We ran EAM (force field) on TaPt5 [C2/m] and found that its mean atomic volume is 15.5 A^3/atom. When TiIn [P4/mmm] is calculated with PET-OMat-S (machine-learned potential), the mean atomic volume is 19.2 A^3/atom. We ran GFN1-xTB (tight binding) on Pb3ZnSe2Te2 [R3m] and found that its mean atomic volume is 27.0 A^3/atom. We ran PET-OMAD-S+D3(BJ) (machine-learned potential) on Au2CdSiSe2Te2 [C2] and found that its mean atomic volume is 24.7 A^3/atom. We ran PET-OMAD-S (machine-learned potential) on Ti2AgPdGa2 [P-6m2] (at 12 GPa) and found that its mean atomic volume is 14.2 A^3/atom. When TaPd6Zn [P4/mmm] is calculated with DFT-PBEsol, the mean atomic volume is 14.6 A^3/atom. When RuGa2 [I4/mmm] is calculated with GAM, the mean atomic volume is 14.2 A^3/atom. We ran DFT-r2SCAN on Zn2AlBiO6 [R3] and found that its mean atomic volume is 10.8 A^3/atom.